DFT results

InGaZnO4 (space group P2/m), Hg on Ga's site, Ga and Zn ordered in rows, charge 0, spin 1/2, about Cs symmetry, nucleus: O with 1 Ga at 1.93 Å, 2 Zn at 2.07 Å and 1 Hg at 2.18 Å, with the most spin by PBEsol on HSE06 geometries → ¹⁷O isotropic hyperfine coupling constant -23.7 MHz, uniaxial hyperfine constant b of the oxygen-17 nucleus (A∥ = a + 2b) -31.3 MHz, ¹⁷O quadrupole coupling constant -2.89 MHz, site spin magnetisation (Voronoi-cell integration) 0.195 electrons